At the HSE06 on r2SCAN geometries level, C-site Cl at the C-core 30° partial (Shockley type, basal plane) in hexagonal SiC in P6₃mc, #186 (4H polytype, Burgers vector 1/3⟨1-100⟩, line along ⟨11-20⟩, glide plane (0001), core structure: glide set, with its core atoms paired along the line, one defect per 12.3 Å of line) (remark: the same calculation in r2SCAN missed its lab check in Si) shows a binding energy to the dislocation (positive if they attract, Fermi level 0.46 eV above the valence band) of 1.82 eV and a binding energy to the dislocation (positive if they attract, Fermi level 2.39 eV above the valence band) of 4.48 eV.

At the rev-vdW-DF2//r2SCAN+rVV10 level, the etch step (*Ge)2GeBr2 → the surface without it + GeBr2(g) (GeBr2 leaving; once the site has reacted with 1 HBr) on H/Ge(100)-(2×1) with H-Ge-Ge-H dimers (1.28 nm² surface cell) (remark: r2SCAN+rVV10 missed its lab check on desorption) shows a reaction energy (to the separated products) of 1.91 eV.

At the ωB97M-V/C-PCM//B3LYP-D4 with no outer waters and a literature proton hydration energy level, the solution-phase equilibrium [Zr(H₂PO₄)(OH)(H₂O)₆]²⁺ ⇌ [Zr(HPO₄)(OH)(H₂O)₄]⁺ + H⁺ + 2 H₂O (solvent: water) (ligand, in any protonation state: phosphate) (remark: the same calculation in ωB97M-V/SMD missed its lab check) shows a pKa at 25 °C of -9.7.

According to GGA-PBEsol, a carbon-for-sulfur substitution paired with a carbon-for-sulfur substitution in molybdenite (MoS₂) in P6₃/mmc, #194 (D3h-symmetric center with q = -1, 2H host with measured lattice constants) has a bond length C-C (at the defect) of 1.666 Å.

According to r2SCAN+rVV10, polar Pca2₁ Hf₀.₅Zr₀.₅O₂ with cation-site La and anion-site H fractions of 3.12% and 1.56% respectively (unstressed, one Zr₁₆Hf₁₅LaO₆₃H special quasi-random structure, single-domain, long axis labelled 1, positive 3 along the polarization relative to the fluorite parent phase) (remark: not checked against measurements) has an elastic constant C11 of 376 GPa, an elastic constant C22 of 391 GPa, an elastic constant C33 of 377 GPa, an elastic constant C23 of 129 GPa, an elastic constant C13 of 112 GPa and an elastic constant C12 of 148 GPa.

At the DD-r2SCAN level, a carbon-for-oxygen substitution in HfZrO₄ in Pc, #7 (on the O sublattice with 2 Hf and 2 Zr neighbours, average bond length 2.19 Å, total magnetization 0 μB for q = +2 and 1 μB for q = +1, in a metastable structure at q = +2) (remark: one charge is never the lowest (negative U)) shows a mass-weighted displacement ΔQ between the charge states (+2/+1) of 3.11 amu^½ Å and a largest displacement of an atom between the charge states (+2/+1) of 0.26 Å.

At the HSE level, a chlorine-for-oxygen substitution paired with an oxygen-site vacancy in m-ZrO₂ (charge +2, spin 1/2, on the O site with 3 Zr at a mean 2.09 Å and the O site with 3 Zr at a mean 2.09 Å, about C1 symmetry, nucleus: Zr with 6 O at 2.03 to 2.28 Å, 3.48 Å from the atom with the most spin) (remark: hardly checked against measurements for such a metal; much of the isotropic part may be the PAW potential's error; the isotropic part is numerically unsure by about 3 MHz; the orbital term is left out, and may be large; the isotropic part lacks core polarization) shows an isotropic ⁹¹Zr hyperfine coupling a of -54.2 MHz.

According to rev-vdW-DF2, an adlayer of atomic O on Al-terminated D023-ZrAl3(110) (1.47 nm² cell) (remark: the surface itself rearranges; lies above a mixture of thinner and denser layers in rev-vdW-DF2) has a work function (8.2 per nm²) of 4.72 eV, a mean Bader charge per adsorbate (8.2 per nm²) of -1.67 e, a work function (12.2 per nm²) of 4.96 eV, a mean Bader charge per adsorbate (12.2 per nm²) of -1.67 e and a work function (16.3 per nm²) of 5.38 eV.

According to DD-PBE0 on HSE06 geometries, Al on La's site next to a vacancy of O in hexagonal La2O3 in P-3m1 (charge +1, spin 1/2, on the O site with 6 La at a mean 2.73 Å, about Cs symmetry, nucleus: Al with 4 O at 1.80 to 1.81 Å, part of the defect, 6.01 Å from the atom with the most spin) (remark: the isotropic part lacks core polarization) has an isotropic ²⁷Al hyperfine coupling a of -2.30 MHz and an axial ²⁷Al hyperfine coupling b (A∥ = a + 2b) of 0.29 MHz.

At the r²SCAN level, an O atom (bonded to 3 Ga; 3.18 Å from the defect) at interstitial H (charge -1; as a hydroxyl; nearest metals Ga at 2.3 Å, Ga at 2.4 Å, Ga at 2.6 Å, Zn at 2.7 Å and Ga at 3.1 Å) in amorphous gallium zinc oxide with an atomic Ga:Zn ratio of 5:1 (remark: not checked against measurements; a learned potential made the glass; metals trap two of the electrons; without the cell's charged background, about 0.2 eV higher per unit of positive charge; with the core hole its sign may differ) shows an initial-state O 1s binding-energy shift (relative to its element's mean in the defect-free film) of 0.09 eV and an initial-state O 1s binding-energy shift (relative to the same atom without the defect) of -0.28 eV.

According to ωB97M-V//ωB97X-D3(BJ), the gas-phase dissociation MoO2(NH2)(iPr-amd)⁻ → MoO(NH2)(iPr-amd)⁻ + O (iPr-amd: N,N'-diisopropylacetamidinato) (remark: not checked against measurements) has a dissociation energy at 0 K of 6.41 eV.

According to r2SCAN+rVV10, one O2 molecule on free-standing monolayer h-BN with a triangular 16-atom hole (ten B and six N) whose 12 rim atoms are replaced by O (the relaxed defect's two sides differ, and one is called the upper) (remark: r2SCAN+rVV10 missed its lab check on the few such cases measured) has an adsorption energy (in its physisorption well on the upper side, negative if bound) of -0.078 eV.

At the ωB97M-V/C-PCM//B3LYP-D4 level, acid-mediated hydrolysis of the silicon–bromine bond by aqueous H₃O⁺ on a halogen-etched silicon surface modeled as a Si(SiH₃)₃–Br cluster (microsolvated with 1 extra H2O, 1 mol·L⁻¹ etchant, associative (via adduct)) (remark: this method missed its lab check; with so few waters the separated reactants lie too high, so the etchant seems too reactive) shows a Gibbs energy of the reactant complex relative to the separated reactants (25 °C) of 50.8 kJ/mol, a Gibbs energy of the intermediate relative to the separated reactants (adduct, 25 °C) of 84.6 kJ/mol and a Gibbs energy of the product complex relative to the separated reactants (25 °C) of 85.8 kJ/mol.

At the PBEsol ΔSCF on r2SCAN+rVV10 geometries level, a C atom (in C9H21O3Ti; bonded to H, O and 2 C; one of 3 alike) of the adsorbed product of the step O-H* + Ti(OiPr)4 → O-Ti(OiPr)3* + iPrOH on hydroxylated monoclinic HfO₂ (1̄11) facet with 2.3 terminal OH and 2.3 μ-OH groups per nm² (θ = 0.76 nm⁻²) (remark: not checked against measurements; the product may have lower forms) shows a core-level C 1s binding-energy shift (relative to C bonded to H, O and 2 C in gaseous Ti(OiPr)4) of -0.32 eV.

At the r²SCAN level, an O atom (bonded to 1 In, 1 Ga and 2 Zn; 2.54 Å from the defect) at interstitial H (charge -1; as a hydroxyl; nearest metals Zn at 2.4 Å, In at 2.6 Å, In at 2.7 Å, Ga at 2.9 Å and Zn at 2.9 Å) in amorphous 1:1:2 indium-gallium-zinc oxide (remark: not checked against measurements; a learned potential made the glass; it may ionize in a larger cell; metals trap two of the electrons, and in HSE06 such forms are almost never as stable as charge +1; includes a lasting rearrangement of the glass; without the cell's charged background, about 0.2 eV higher per unit of positive charge; with the core hole its sign may differ) shows an initial-state O 1s binding-energy shift (relative to its element's mean in the defect-free film) of 0.37 eV and an initial-state O 1s binding-energy shift (relative to the same atom without the defect) of 0.13 eV.

According to HSE06 on r2SCAN geometries, an O atom (of a hydroxyl; neighbours Ga at 1.94 Å (which has 6 O), In at 2.09 Å (4 O); H at 1.002 Å; 1.0 Å from the defect) at interstitial H (charge -1; as a hydroxyl; nearest metals Ga at 2.3 Å, In at 2.6 Å, In at 2.7 Å, Ga at 2.7 Å and Ga at 2.7 Å) in amorphous In-Ga oxide (In:Ga = 1:1) (remark: such values missed their lab check; a learned potential made the glass; metals trap two of the electrons, and in HSE06 such forms are almost never as stable as charge +1; includes a lasting rearrangement of the glass) has a quadrupole coupling C_Q of ¹⁷O of 6.96 MHz and a field-gradient asymmetry η of 0.16.

At the GGA-PBEsol level, the band of the bend of OH bonded to two Zn (mixed with the bend of OH bonded to Ga; bend of OH bonded to Al and In; the higher in wavenumber of 2 such; one mode per cell) at the reacting site before the step O-H* + O-AlCl2* → (O)2AlCl* + HCl (earlier: AlCl3 monomer binds at O-H and loses Cl as HCl) on amorphous InGaZnO₄ slab bearing 6.9 OH per square nanometer of surface (cell area 1.2 nm²) (remark: not checked against measurements; one small patch, and a learned potential made the glass; other bonds also changed, which the equation doesn't show; rough, from few k-points) shows an infrared intensity (per cell, summed over both in-plane directions) of 310 km/mol.

According to r2SCAN + harmonic transition-state theory, a Si dangling bond (backed by two Si and one Ge, a centre of the Pb family) near the interface of SiO₂ on Si₀.₅Ge₀.₅(001) pseudomorphic to Si (0.9 Å into the Si0.5Ge0.5 from interface 1, total charge 0, reaction: Si-H + H′2 → Si-H′ + HH′) (remark: one path at one site in one model; only H's modes are counted; no tunnelling; the same calculation in HSE06 missed its lab check) has a kinetic isotope effect on the forward rate, hydrogen over deuterium (at 125 °C) of 2.5 and a kinetic isotope effect on the forward rate, hydrogen over deuterium (at 400 °C) of 2.2.

According to r2SCAN+rVV10, a shorted capacitor of wurtzite ZnO (0001) between Ti-ended TiC(111) electrodes (8 cation planes thick, rock-salt TiC strained to fit the film, single domain, planes counted from the interface that the polarization points away from) (remark: not checked against measurements; the electrode is strained by up to 5.7%; an interface reacted) has an out-of-plane polar cation-anion offset in cation plane 7 of 0.76 Å and an out-of-plane polar cation-anion offset in cation plane 8 of -1.94 Å.

At the rev-vdW-DF2 level, an ordered monolayer of the carboxylic acid C7H6O2 (R-COOH → RCOO* + ½ H2, R = phenyl) on pristine Ta-terminated θ-TaN (0001) surface (3.84 molecules per square nanometre, with 2 in the computational cell) (remark: this kind of calculation missed its lab check; such changes were mostly too negative; a carboxylate has bent over, and binds through its carbon too; a ring has leant over, and binds through its carbons) shows a change in work function on coating of -1.71 eV.

According to r2SCAN with semicore states, a Ga atom (bonded to 4 O at 1.83 to 1.91 Å) (the higher in coupling of 2 such) in amorphous Ga2O3 (defect-free, quenched sample 6) (remark: such values missed their lab check; a learned potential made the glass) has a quadrupole coupling C_Q of ⁷¹Ga of 29.2 MHz.

According to HSE06 on r2SCAN+rVV10 geometries, ZnO:Se (wurtzite, 4.17% of anion sites substituted) (no applied stress, Zn₄₈O₄₆Se₂ supercell, polarization reversed uniformly by way of the layered hexagonal phase) (remark: not checked against measurements) has a switching barrier of 165.9 meV per formula unit.

At the r2SCAN+rVV10//rev-vdW-DF2 level, OOH adsorbed on Rh(111) precovered with 3.0 PF3 per nm² (1.01 nm² cell) (remark: the same calculation in rev-vdW-DF2 missed its lab check on clean surfaces; an adsorbed state may be short-lived; a bond is so stretched that an adsorbate may be little more than its pieces; includes a transfer of charge that depends on the cell, and is probably overstated; the slab's lower magnetic state isn't used) shows a change in adsorption energy from the clean surface (positive if weaker) of -0.08 eV.

According to r2SCAN+rVV10 + harmonic transition-state theory on rescaled rev-vdW-DF2 geometries and vibrations, inward fluorine diffusion at IrSi(011) (Si-terminated) (b < a < c setting, least strongly bound atom of a 5.1 nm⁻² F adlayer (4/cell), the rest staying adsorbed, lowest-energy site ≤ 2.15 Å deep → lowest-energy site 2.15–4.3 Å deep) (remark: not checked against measurements; a host atom moved far off its site; a whole plane shifted sideways, so it may depend on the slab's size) has a log10 of the rate constant in s⁻¹ (200 °C) of -6.3, a log10 of the rate constant in s⁻¹ (300 °C) of -3.0 and a log10 of the rate constant in s⁻¹ (400 °C) of -0.8.